| Crystal | Symmetry | Theory | Lowest zone-center optical phonon frequency (negative if imaginary) [cm⁻¹] | Mean high-frequency relative permittivity | Polarization-averaged long-wavelength refractive index |
|---|---|---|---|---|---|
| NaLi₃Sr₂Te₄ | Cm, monoclinic | r2SCAN meta-GGA | 52.35 | 4.811 | 2.193 |